Simulation summary

At the HSE06 level, a Be-on-B substitution complexed with a vacant N site (BeB–VN) in hexagonal boron nitride (at the measured lattice, charge -1, spin 1/2, about C2v symmetry, nucleus: B with 2 N at 1.47 to 1.52 Å, with the most spin, mean of 2 alike) shows a boron-11 quadrupole coupling constant (QCC) of 1.89 MHz, a quadrupolar asymmetry parameter ηQ of 0.66, a spin density integrated over the atom's Voronoi cell of 0.292 electrons, an integrated s spin density inside the atomic PAW sphere of 0.008 electrons and a PAW-sphere p spin population of the atom of 0.121 electrons.